First-principles data

[r2SCAN+rVV10] Al3 Sb3 Si4 [C2, monoclinic]: density = 3.66 g/cm³, energy above competing phases = 127 meV/atom, cohesive energy = 3.90 eV/atom
[r2SCAN] Cr2 Ge3 Pd1 Ti3 [Amm2, orthorhombic]: density = 6.92 g/cm³, energy above competing phases = 46 meV/atom, cohesive energy = 4.58 eV/atom, states at Fermi level = 0.69 per eV per atom
[r2SCAN+rVV10] Sn3Se7 [P1]: density = 5.58 g/cm³, energy above competing phases = 9 meV/atom, cohesive energy = 3.32 eV/atom
[r2SCAN] Ca2 P1 Y1 [Immm, orthorhombic]: density = 2.45 g/cm³, energy above competing phases = 213 meV/atom, cohesive energy = 3.64 eV/atom, states at Fermi level = 0.42 per eV per atom
[r2SCAN+rVV10] Pt1 Se4 Y2 [P1̄, triclinic]: density = 6.75 g/cm³, energy above competing phases = 122 meV/atom, cohesive energy = 5.21 eV/atom
[r2SCAN] B3 N1 O6 [C2, monoclinic]: density = 0.73 g/cm³, energy above competing phases = 75 meV/atom, cohesive energy = 5.91 eV/atom
[r2SCAN+D4] Ge2 Sb4 Se3 [P3̄m1, trigonal]: density = 5.64 g/cm³, energy above competing phases = 55 meV/atom, states at Fermi level = 0.01 per eV per atom
[r2SCAN] Pb1 Si3 Tl5 [P2₁/m, monoclinic]: density = 8.98 g/cm³, energy above competing phases = 31 meV/atom, cohesive energy = 3.00 eV/atom, states at Fermi level = 0.31 per eV per atom
[r2SCAN+rVV10] Bi (elemental bismuth) [R3̄c, rhombohedral], spin-unpolarized: density = 10.79 g/cm³, cohesive energy = 2.39 eV/atom, states at Fermi level = 0.445 per eV per atom [expt.: Bi (R-3m): cohesive energy 2.15 eV per atom; Bi (rhombohedral, R-3m): density 9.8 g/cm³ (298 K)]
[r2SCAN] Si2 Ta3 [P4/mbm, tetragonal], spin-unpolarized: density = 12.74 g/cm³, cohesive energy = 7.25 eV/atom, states at Fermi level = 0.571 per eV per atom
[r2SCAN] Ca3MgSn2 [Immm], no spin: density = 3.52 g/cm³, cohesive energy = 2.98 eV/atom, states at Fermi level = 0.508 per eV per atom
[r2SCAN+rVV10] Se5 V3 [C2/m, monoclinic]: density = 5.63 g/cm³, energy above competing phases = 34 meV/atom, cohesive energy = 4.47 eV/atom, states at Fermi level = 0.34 per eV per atom
[r2SCAN] Ba1 Bi12 Cs5 Mg6 Mn6 [Pmm2, orthorhombic]: density = 6.20 g/cm³, energy above competing phases = 24 meV/atom, cohesive energy = 2.50 eV/atom, states at Fermi level = 0.20 per eV per atom
[r2SCAN+rVV10] Mn1 Ni1 S2 [R3m, rhombohedral]: density = 4.65 g/cm³, energy above competing phases = 115 meV/atom, cohesive energy = 4.32 eV/atom, states at Fermi level = 0.29 per eV per atom
[r2SCAN] W2Mn21B6 [I4mm]: density = 8.30 g/cm³, energy above competing phases = 58 meV/atom, cohesive energy = 4.31 eV/atom, states at Fermi level = 0.43 per eV per atom
[r2SCAN+rVV10] RhSiSe [P21/c], no spin: density = 6.83 g/cm³, cohesive energy = 5.12 eV/atom
[PBEsol] Co6 Sb7 Sc2 V5 [I4̄m2, tetragonal]: density = 7.59 g/cm³, energy above competing phases = 70 meV/atom, states at Fermi level = 0.90 per eV per atom
[r2SCAN+U] Cr2 O6 Ti1 [P2₁, monoclinic]: density = 4.66 g/cm³, energy above competing phases = 40 meV/atom, states at Fermi level = 0.07 per eV per atom
[r2SCAN] ScTiNbO6 [Pmmn], no spin: density = 4.57 g/cm³, cohesive energy = 6.89 eV/atom
[r2SCAN+rVV10] Bi4 Ga1 Y1 Zn3 [P1, triclinic]: density = 8.67 g/cm³, energy above competing phases = 78 meV/atom, cohesive energy = 2.72 eV/atom, states at Fermi level = 0.23 per eV per atom
[r2SCAN] Sc3 Si5 [Fdd2, orthorhombic], spin-unpolarized: density = 3.36 g/cm³, cohesive energy = 5.05 eV/atom, states at Fermi level = 0.337 per eV per atom
[r2SCAN] Ba2 Mo1 O6 Zn1 [R3̄m, rhombohedral]: density = 6.39 g/cm³, energy above competing phases = 31 meV/atom, cohesive energy = 5.38 eV/atom
[r2SCAN] Ir1 O5 Sc2 [P2/m, monoclinic], spin-unpolarized: density = 6.57 g/cm³, cohesive energy = 6.37 eV/atom, states at Fermi level = 0.219 per eV per atom
[r2SCAN+rVV10] Ga3P4 [P1]: density = 3.94 g/cm³, energy above competing phases = 46 meV/atom, cohesive energy = 3.72 eV/atom
[r2SCAN+rVV10] PtSe [P42/mmc], no spin: density = 10.66 g/cm³, cohesive energy = 4.75 eV/atom
[r2SCAN+U] SrFe4V2O12 [R3m]: density = 4.16 g/cm³, energy above competing phases = 50 meV/atom
[r2SCAN] post-spinel NaRu₂O₄, spin-unpolarized: density = 6.59 g/cm³, cohesive energy = 4.85 eV/atom, states at Fermi level = 0.481 per eV per atom
[r2SCAN] La1 Mo2 N6 Y1 [C2/c, monoclinic]: density = 5.15 g/cm³, cohesive energy = 5.87 eV/atom
[r2SCAN] Li2SiF6 [P321]: density = 2.99 g/cm³, energy above competing phases = -78 meV/atom, cohesive energy = 4.84 eV/atom [expt.: density 2.8 g/cm³ (hexagonal)]
[r2SCAN+U] Mn4 O9 Ta2 [P3̄c1, trigonal]: density = 6.84 g/cm³, energy above competing phases = -21 meV/atom [expt.: density 6.81 g/cm³ (hexagonal, Mn4Nb2O9 type, X-ray density)]
[r2SCAN] Ge2 Sc3 [I4/mcm, tetragonal]: density = 4.70 g/cm³, energy above competing phases = 61 meV/atom, cohesive energy = 4.83 eV/atom, states at Fermi level = 0.60 per eV per atom
[r2SCAN+rVV10] Cu2 Se2 Tl1 [I4/mmm, tetragonal]: density = 7.85 g/cm³, energy above competing phases = -49 meV/atom, cohesive energy = 3.51 eV/atom, states at Fermi level = 0.43 per eV per atom